{"compound": "CsZr2(AsO4)3", "space_group": "No. 167", "method": "GLLB-SC", "theoretical difference between the direct and fundamental band gaps (GLLB-SC) [eV]": 0.00}
{"compound": "aluminum molybdenum oxide (Al2MoO6)", "space_group": "No. 136", "method": "GLLB-SC", "theoretical difference between the direct and fundamental band gaps (GLLB-SC) [eV]": 0.00}
{"compound": "ilmenite CdSnO3", "space_group": "No. 148", "method": "GLLB-SC", "theoretical difference between the direct and fundamental band gaps (GLLB-SC) [eV]": 0.05}
{"compound": "ordered Ga0.5Al0.5Sb", "space_group": "No. 160", "method": "GLLB-SC", "theoretical difference between the direct and fundamental band gaps (GLLB-SC) [eV]": 0.00}
{"compound": "ZnGaAsS", "space_group": "No. 160", "method": "GLLB-SC", "theoretical difference between the direct and fundamental band gaps (GLLB-SC) [eV]": 0.00}
{"compound": "pyrochlore Y2Ge2O7", "method": "GLLB-SC", "theoretical difference between the direct and fundamental band gaps (GLLB-SC) [eV]": 0.08}
{"compound": "barium strontium bismuth nitride (Ba3Sr3Bi2N2)", "space_group": "No. 194", "method": "GLLB-SC", "theoretical difference between the direct and fundamental band gaps (GLLB-SC) [eV]": 0.00}